DFT results

Within MACE-MPA-0 (machine-learned potential), Pt3O8 in R-3, #148 is found to have a lowest ω_opt(Γ) (< 0 if imaginary) of 137.0 cm⁻¹.
LiNbRuSi in F-43m was studied in PBEsol, where its lowest ω_opt(Γ) (< 0 if imaginary) equals 237.6 cm⁻¹.
Within PBEsol, Ba4Mg3Al in P4/mmm, #123 is found to have a lowest ω_opt(Γ) (< 0 if imaginary) of 42.19 cm⁻¹.
La2NAs in P4/nmm, #129 was studied in SevenNet-0 (machine-learned potential), where its lowest ω_opt(Γ) (< 0 if imaginary) equals -41.35 cm⁻¹.
Pb3Mg2Se2Te3 in Immm, #71 was studied in MACE-MPA-0 (machine-learned potential), where its lowest ω_opt(Γ) (< 0 if imaginary) equals -143.2 cm⁻¹.
Within PBEsol, MgHg3Se3Te in P3m1, #156 is found to have a lowest ω_opt(Γ) (< 0 if imaginary) of 18.80 cm⁻¹.
Mg3AlN3 in P63/mmc was studied in PET-OMat-S (machine-learned potential), where its lowest ω_opt(Γ) (< 0 if imaginary) equals -147.8 cm⁻¹.
Mn6NO in R-3, #148 was studied in PBEsol (remark: not the ground state; doubtful), where its lowest ω_opt(Γ) (< 0 if imaginary) equals 118.3 cm⁻¹.
HgCdSTe in R3m (+1% biaxial strain in the (0001) plane) was studied in SG4, where its lowest ω_opt(Γ) (< 0 if imaginary) equals 23.50 cm⁻¹.
Cd3Zn3SeTe5 in P2/m was studied in PET-OMAD-S (machine-learned potential), where its lowest ω_opt(Γ) (< 0 if imaginary) equals -55.04 cm⁻¹.
Co2FePd in P4/nmm, #129 was studied in PET-OMat-S (machine-learned potential), where its lowest ω_opt(Γ) (< 0 if imaginary) equals 86.53 cm⁻¹.
Within MACE-MPA-0 (machine-learned potential), W2Fe6SiGe3 in I4mm, #107 is found to have a lowest ω_opt(Γ) (< 0 if imaginary) of 71.23 cm⁻¹.
Within PBEsol, LaSO in Cmce, #64 ([100], [001] shear strain component = +2.4%) is found to have a lowest ω_opt(Γ) (< 0 if imaginary) of 64.24 cm⁻¹, a mean electronic dielectric constant ε∞ of 6.072 and a directionally averaged long-wavelength refractive index of 2.464.
ZnHg3Se2Te2 in Cmm2, #35 was studied in PET-MAD-S 1.6+D3(BJ) (machine-learned potential), where its lowest ω_opt(Γ) (< 0 if imaginary) equals 16.47 cm⁻¹.
Within PBEsol, Cd3SeTe2 in I-4m2, #119 (cell parameters taken from Hg3SeTe2) is found to have a lowest ω_opt(Γ) (< 0 if imaginary) of 33.38 cm⁻¹.
Within PET-OMat-S (machine-learned potential), MgErCu2 in Fm-3m, #225 (remark: not the ground state) is found to have a lowest ω_opt(Γ) (< 0 if imaginary) of 79.08 cm⁻¹.
Within MACE-MPA-0 (machine-learned potential), Ba2TcO4 in I4/mmm, #139 is found to have a lowest ω_opt(Γ) (< 0 if imaginary) of 82.19 cm⁻¹.
TiTaMoCo in F-43m, #216 was studied in MACE-MPA-0 (machine-learned potential), where its lowest ω_opt(Γ) (< 0 if imaginary) equals 157.4 cm⁻¹.
MgCd3Se2Te2 in Cmmm, #65 was studied in MACE-MPA-0 (machine-learned potential), where its lowest ω_opt(Γ) (< 0 if imaginary) equals -48.74 cm⁻¹.
GaB4NP4 in R3m, #160 was studied in MACE-MPA-0 (machine-learned potential), where its lowest ω_opt(Γ) (< 0 if imaginary) equals 74.89 cm⁻¹.
Within HSE06, Mo2Ag2NiAl3 in P4mm, #99 is found to have a lowest ω_opt(Γ) (< 0 if imaginary) of 95.88 cm⁻¹.
ZrSn2 in P6_422, #181 was studied in MACE-MPA-0 (machine-learned potential), where its lowest ω_opt(Γ) (< 0 if imaginary) equals 67.16 cm⁻¹.
Within PBEsol, VMnCoCu in Pmmm, #47 (remark: doubtful) is found to have a lowest ω_opt(Γ) (< 0 if imaginary) of 184.9 cm⁻¹.
MnFe2Ni5 in Cmmm, #65 was studied in MEAM (force field), where its lowest ω_opt(Γ) (< 0 if imaginary) equals 99.65 cm⁻¹.